Calculated properties

formula; system; method; remark; result
gaseous Si(SiMe3)F3; name: trifluoro(trimethylsilyl)silane; G0W0@ωB97X-D3(BJ)//ωB97X-D3(BJ); -; binding energy of occupied level 13 counted down from the HOMO, degenerate levels counted once 19.8 eV
gaseous Hf(NMe2)3(OMe); name: tris(dimethylamido)(methoxo)hafnium; G0W0@ωB97X-D3(BJ)//ωB97X-D3(BJ); not checked against measurements; "binding energy of occupied level 13 counted down from the HOMO, degenerate levels counted once 22.6 eV; binding energy of occupied level 14 counted down from the HOMO, degenerate levels counted once 26.8 eV; binding energy of occupied level 15 counted down from the HOMO, degenerate levels counted once 29.7 eV; binding energy of occupied level 16 counted down from the HOMO, degenerate levels counted once 39.3 eV"
gaseous As(NEt2)2(OH); name: bis(diethylamino)(hydroxy)arsine; G0W0@ωB97X-D3(BJ)//ωB97X-D3(BJ); -; "binding energy of occupied level 13 counted down from the HOMO, degenerate levels counted once 14.4 eV; binding energy of occupied level 14 counted down from the HOMO, degenerate levels counted once 14.5 eV; binding energy of occupied level 15 counted down from the HOMO, degenerate levels counted once 14.7 eV; binding energy of occupied level 16 counted down from the HOMO, degenerate levels counted once 15.3 eV; binding energy of occupied level 17 counted down from the HOMO, degenerate levels counted once 15.9 eV; binding energy of occupied level 18 counted down from the HOMO, degenerate levels counted once 16.6 eV"
gaseous NHEt; name: ethylaminyl radical; G0W0@ωB97X-D3(BJ)//ωB97X-D3(BJ); not checked against measurements; binding energy of occupied level 13 counted down from the HOMO, degenerate levels counted once 28.1 eV
gaseous Si(CH2Ph)Cl3; name: (benzyl)trichlorosilane; G0W0@ωB97X-D3(BJ)//ωB97X-D3(BJ); -; "binding energy of occupied level 13 counted down from the HOMO, degenerate levels counted once 14.8 eV; binding energy of occupied level 14 counted down from the HOMO, degenerate levels counted once 15.9 eV; binding energy of occupied level 15 counted down from the HOMO, degenerate levels counted once 17.2 eV; binding energy of occupied level 16 counted down from the HOMO, degenerate levels counted once 17.6 eV; binding energy of occupied level 17 counted down from the HOMO, degenerate levels counted once 19.3 eV; binding energy of occupied level 18 counted down from the HOMO, degenerate levels counted once 19.9 eV"
gaseous GeI3; name: triiodogermyl radical; G0W0@ωB97X-D3(BJ)//ωB97X-D3(BJ); not checked against measurements; binding energy of occupied level 13 counted down from the HOMO, degenerate levels counted once 22.2 eV
gaseous RhCp(SMe2); name: (cyclopentadienyl)(dimethyl sulfide)rhodium; G0W0@ωB97X-D3(BJ)//ωB97X-D3(BJ); "not checked against measurements; a ground state's spin is unsure"; "binding energy of occupied level 13 counted down from the HOMO, degenerate levels counted once 12.1 eV; binding energy of occupied level 14 counted down from the HOMO, degenerate levels counted once 12.3 eV; binding energy of occupied level 15 counted down from the HOMO, degenerate levels counted once 12.6 eV; binding energy of occupied level 16 counted down from the HOMO, degenerate levels counted once 13.1 eV; binding energy of occupied level 17 counted down from the HOMO, degenerate levels counted once 13.2 eV; binding energy of occupied level 18 counted down from the HOMO, degenerate levels counted once 13.3 eV"
gaseous InMe(NHMe); name: methyl(methylamido)indium; G0W0@ωB97X-D3(BJ)//ωB97X-D3(BJ); not checked against measurements; "binding energy of occupied level 13 counted down from the HOMO, degenerate levels counted once 20.9 eV; binding energy of occupied level 14 counted down from the HOMO, degenerate levels counted once 21.7 eV; binding energy of occupied level 15 counted down from the HOMO, degenerate levels counted once 23.9 eV; binding energy of occupied level 16 counted down from the HOMO, degenerate levels counted once 26.3 eV"
gaseous Si(OEt)4; name: tetraethoxysilane (TEOS); G0W0@ωB97X-D3(BJ)//ωB97X-D3(BJ); -; "binding energy of occupied level 13 counted down from the HOMO, degenerate levels counted once 15.8 eV; binding energy of occupied level 14 counted down from the HOMO, degenerate levels counted once 16.4 eV; binding energy of occupied level 15 counted down from the HOMO, degenerate levels counted once 16.8 eV; binding energy of occupied level 16 counted down from the HOMO, degenerate levels counted once 17.7 eV"
gaseous Si(OtBu)3; name: tris(tert-butoxo)silicon; G0W0@ωB97X-D3(BJ)//ωB97X-D3(BJ); not checked against measurements; "binding energy of occupied level 13 counted down from the HOMO, degenerate levels counted once 14.2 eV; binding energy of occupied level 14 counted down from the HOMO, degenerate levels counted once 14.6 eV; binding energy of occupied level 15 counted down from the HOMO, degenerate levels counted once 15.4 eV; binding energy of occupied level 16 counted down from the HOMO, degenerate levels counted once 15.5 eV; binding energy of occupied level 17 counted down from the HOMO, degenerate levels counted once 16.1 eV; binding energy of occupied level 18 counted down from the HOMO, degenerate levels counted once 16.6 eV"
gaseous MoO2Cl(OtBu); name: (tert-butoxo)chlorodioxomolybdenum; G0W0@ωB97X-D3(BJ)//ωB97X-D3(BJ); not checked against measurements; "binding energy of occupied level 13 counted down from the HOMO, degenerate levels counted once 14.7 eV; binding energy of occupied level 14 counted down from the HOMO, degenerate levels counted once 14.9 eV; binding energy of occupied level 15 counted down from the HOMO, degenerate levels counted once 16.2 eV; binding energy of occupied level 16 counted down from the HOMO, degenerate levels counted once 16.9 eV; binding energy of occupied level 17 counted down from the HOMO, degenerate levels counted once 19.3 eV; binding energy of occupied level 18 counted down from the HOMO, degenerate levels counted once 23.2 eV"
gaseous SiMe2Et; name: ethyldimethylsilicon; G0W0@ωB97X-D3(BJ)//ωB97X-D3(BJ); not checked against measurements; "binding energy of occupied level 13 counted down from the HOMO, degenerate levels counted once 22.1 eV; binding energy of occupied level 14 counted down from the HOMO, degenerate levels counted once 22.6 eV; binding energy of occupied level 15 counted down from the HOMO, degenerate levels counted once 24.1 eV"
gaseous MoCl(NH2); name: amidochloromolybdenum; G0W0@ωB97X-D3(BJ)//ωB97X-D3(BJ); not checked against measurements; "binding energy of occupied level 13 counted down from the HOMO, degenerate levels counted once 16.7 eV; binding energy of occupied level 14 counted down from the HOMO, degenerate levels counted once 23.6 eV; binding energy of occupied level 15 counted down from the HOMO, degenerate levels counted once 26.4 eV"
gaseous BH(NEtMe); name: (ethylmethylamido)hydridoboron; G0W0@ωB97X-D3(BJ)//ωB97X-D3(BJ); not checked against measurements; "binding energy of occupied level 13 counted down from the HOMO, degenerate levels counted once 17.5 eV; binding energy of occupied level 14 counted down from the HOMO, degenerate levels counted once 20.4 eV; binding energy of occupied level 15 counted down from the HOMO, degenerate levels counted once 22.5 eV; binding energy of occupied level 16 counted down from the HOMO, degenerate levels counted once 24.4 eV; binding energy of occupied level 17 counted down from the HOMO, degenerate levels counted once 28.4 eV"
gaseous dmamp; name: 1-dimethylamino-2-methyl-2-propoxyl radical; G0W0@ωB97X-D3(BJ)//ωB97X-D3(BJ); not checked against measurements; "binding energy of occupied level 13 counted down from the HOMO, degenerate levels counted once 14.0 eV; binding energy of occupied level 14 counted down from the HOMO, degenerate levels counted once 14.3 eV; binding energy of occupied level 15 counted down from the HOMO, degenerate levels counted once 14.9 eV; binding energy of occupied level 16 counted down from the HOMO, degenerate levels counted once 14.9 eV; binding energy of occupied level 17 counted down from the HOMO, degenerate levels counted once 15.2 eV; binding energy of occupied level 18 counted down from the HOMO, degenerate levels counted once 16.1 eV"
gaseous IrCp(C2Me2); name: (2-butyne)(cyclopentadienyl)iridium; G0W0@ωB97X-D3(BJ)//ωB97X-D3(BJ); not checked against measurements; "binding energy of occupied level 13 counted down from the HOMO, degenerate levels counted once 14.7 eV; binding energy of occupied level 14 counted down from the HOMO, degenerate levels counted once 16.0 eV; binding energy of occupied level 15 counted down from the HOMO, degenerate levels counted once 17.7 eV; binding energy of occupied level 16 counted down from the HOMO, degenerate levels counted once 18.1 eV; binding energy of occupied level 17 counted down from the HOMO, degenerate levels counted once 21.4 eV; binding energy of occupied level 18 counted down from the HOMO, degenerate levels counted once 22.9 eV"
gaseous SiMe2(NHSiMe3); name: dimethyl(trimethylsilylamido)silicon; G0W0@ωB97X-D3(BJ)//ωB97X-D3(BJ); not checked against measurements; "binding energy of occupied level 13 counted down from the HOMO, degenerate levels counted once 16.3 eV; binding energy of occupied level 14 counted down from the HOMO, degenerate levels counted once 16.5 eV; binding energy of occupied level 15 counted down from the HOMO, degenerate levels counted once 22.0 eV; binding energy of occupied level 16 counted down from the HOMO, degenerate levels counted once 22.7 eV; binding energy of occupied level 17 counted down from the HOMO, degenerate levels counted once 25.9 eV"
gaseous Ti(OEt)4; name: tetraethoxotitanium; G0W0@ωB97X-D3(BJ)//ωB97X-D3(BJ); not checked against measurements; binding energy of occupied level 13 counted down from the HOMO, degenerate levels counted once 29.8 eV
gaseous MoCl4(NEt2); name: tetrachloro(diethylamido)molybdenum; G0W0@ωB97X-D3(BJ)//ωB97X-D3(BJ); not checked against measurements; "binding energy of occupied level 13 counted down from the HOMO, degenerate levels counted once 13.2 eV; binding energy of occupied level 14 counted down from the HOMO, degenerate levels counted once 13.6 eV; binding energy of occupied level 15 counted down from the HOMO, degenerate levels counted once 13.6 eV; binding energy of occupied level 16 counted down from the HOMO, degenerate levels counted once 13.8 eV; binding energy of occupied level 17 counted down from the HOMO, degenerate levels counted once 14.1 eV; binding energy of occupied level 18 counted down from the HOMO, degenerate levels counted once 14.3 eV"
gaseous P(CF3); name: (trifluoromethyl)phosphorus; G0W0@ωB97X-D3(BJ)//ωB97X-D3(BJ); not checked against measurements; "binding energy of occupied level 13 counted down from the HOMO, degenerate levels counted once 24.0 eV; binding energy of occupied level 14 counted down from the HOMO, degenerate levels counted once 38.3 eV; binding energy of occupied level 15 counted down from the HOMO, degenerate levels counted once 40.9 eV"
gaseous FeCp(SiH3)(CO); name: carbonyl(cyclopentadienyl)(silyl)iron; G0W0@ωB97X-D3(BJ)//ωB97X-D3(BJ); not checked against measurements; "binding energy of occupied level 13 counted down from the HOMO, degenerate levels counted once 11.3 eV; binding energy of occupied level 14 counted down from the HOMO, degenerate levels counted once 11.4 eV; binding energy of occupied level 15 counted down from the HOMO, degenerate levels counted once 11.8 eV; binding energy of occupied level 16 counted down from the HOMO, degenerate levels counted once 11.9 eV; binding energy of occupied level 17 counted down from the HOMO, degenerate levels counted once 13.5 eV; binding energy of occupied level 18 counted down from the HOMO, degenerate levels counted once 13.9 eV"
gaseous Ir(O2CH)2; name: bis(formato)iridium; G0W0@ωB97X-D3(BJ)//ωB97X-D3(BJ); not checked against measurements; "binding energy of occupied level 13 counted down from the HOMO, degenerate levels counted once 16.1 eV; binding energy of occupied level 14 counted down from the HOMO, degenerate levels counted once 16.4 eV; binding energy of occupied level 15 counted down from the HOMO, degenerate levels counted once 16.9 eV; binding energy of occupied level 16 counted down from the HOMO, degenerate levels counted once 17.6 eV; binding energy of occupied level 17 counted down from the HOMO, degenerate levels counted once 18.0 eV; binding energy of occupied level 18 counted down from the HOMO, degenerate levels counted once 21.0 eV"
gaseous Ru(CO)4(thf); name: tetracarbonyl(tetrahydrofuran)ruthenium; G0W0@ωB97X-D3(BJ)//ωB97X-D3(BJ); not checked against measurements; "binding energy of occupied level 13 counted down from the HOMO, degenerate levels counted once 16.0 eV; binding energy of occupied level 14 counted down from the HOMO, degenerate levels counted once 17.9 eV; binding energy of occupied level 15 counted down from the HOMO, degenerate levels counted once 18.3 eV; binding energy of occupied level 16 counted down from the HOMO, degenerate levels counted once 18.7 eV; binding energy of occupied level 17 counted down from the HOMO, degenerate levels counted once 20.7 eV; binding energy of occupied level 18 counted down from the HOMO, degenerate levels counted once 20.7 eV"
gaseous GeCl(OH)2; name: chlorodihydroxogermanium; G0W0@ωB97X-D3(BJ)//ωB97X-D3(BJ); not checked against measurements; "binding energy of occupied level 13 counted down from the HOMO, degenerate levels counted once 16.7 eV; binding energy of occupied level 14 counted down from the HOMO, degenerate levels counted once 19.4 eV; binding energy of occupied level 15 counted down from the HOMO, degenerate levels counted once 25.2 eV; binding energy of occupied level 16 counted down from the HOMO, degenerate levels counted once 31.3 eV; binding energy of occupied level 17 counted down from the HOMO, degenerate levels counted once 31.8 eV"